DFT results

## ScIn$_{3}$O$_{6}$ (space group R3, #146)
HLE16 results
⟨ε$_{∞}$⟩: 4.035
long-wavelength refractive index n$_{∞}$ averaged over polarisation directions: 2.009
signed birefringence (n$_{ε}$ − n$_{ω}$): -0.054

## Zr$_{3}$S$_{4}$Se$_{2}$ (space group P3m1, #156)
evGW0@r2SCAN results
computed energy band gap: 1.52 eV

## TaAgCo4 (space group F-43m)
optB86b-vdW results
total magnetic moment per atom: 0.48 μ_B/atom

## BeCdGe$_{2}$As$_{4}$ (space group I-4, #82), +2% uniaxial strain along [001]
HSE06 results
remark: without LO-TO splitting
highest Γ-point phonon frequency: 478 1/cm

## Ti$_{2}$Co (space group I4/mmm, #139), at 2 GPa
PBEsol results
remark: without LO-TO splitting
highest Γ-point phonon frequency: 339 1/cm

## Zr2Se (space group Cmcm)
LDA results
computed energy band gap: 0.00 eV

## Cd5MgS4Te2 (space group Pmm2)
PBEsol results
polycrystalline shear wave velocity: 1.787 km s⁻¹
Debye temperature from elastic wave velocities: 199.0 K

## HgMn$_{3}$STe$_{3}$ (space group C2, #5)
r2SCAN results
total magnetic moment per atom: 0.00 μ_B/atom

## Ca2Pb3O8 (space group C2/m), at 15 GPa
PBEsol results
cell volume per atom: 13.5 A^3/atom

## FrKI$_{2}$ (space group R-3m, #166), -3% biaxial strain in the (0001) plane
vdW-DF-cx results
computed energy band gap: 3.70 eV

## SnSi$_{5}$C$_{6}$ (space group Pmm2, #25)
HISS results
aggregate compressional wave velocity V$_{P}$: 10.68 km s⁻¹
polycrystalline shear wave velocity: 6.702 km s⁻¹
Debye temperature from elastic wave velocities: 990.5 K

## NbMn (space group Pm-3m, #221)
PBEsol results
B$_{0}$: 239 GPa